Simulation summary

compound, symmetry, system, method, remark, formation energy [eV]
Y₅ZrSb₆, "C2/m, #12", "neutral Zr_Y center (site 2 of 3), 36-site supercell, all Δμ = 0 relative to the elemental phases", DFT-LDA, doubtful: it includes the strain energy of another functional's geometry, 1.7
Ba₂Sc₂O₅, "Ima2, #46", "neutral Cuᵢ center, 36-site supercell, all Δμ = 0 relative to the elemental phases", r2SCAN meta-GGA, -, 3.0
SnPt3S8, -, "neutral Pt-on-S antisite (site 1 of 4) in a sheet, 36-atom cell, from the pure elements", HSE06 hybrid DFT, -, 1.8
ordered HfGa₀.₅Al₁.₅, "R-3m, #166", "neutral Al_Hf center, 24-site supercell, all Δμ = 0 relative to the elemental phases", r2SCAN meta-GGA, -, 2.0
TaW3SSe7, Cm, "neutral W vacancy (next to 2 S and 4 Se), 24-atom cell, from the pure elements", r²SCAN+D3(BJ), -, 4.9
V₃Rh₅, "Amm2, #38", "neutral Vac_Rh center (site 1 of 3), Rh-rich limit, 32-atom supercell", r2SCAN meta-GGA, -, 2.0
La₅Pt₂Sn, "Fmmm, #69", "neutral Sn_Pt center (site 2 of 2), 32-site supercell, all Δμ = 0 relative to the elemental phases", r²SCAN+SOC, doubtful: it includes the strain energy of another functional's geometry, 1.0
Ag₄BiSb, "F-43m, #216", "neutral V_Ag center, 24-site supercell, all Δμ = 0 relative to the elemental phases", r2SCAN meta-GGA, doubtful, 0.3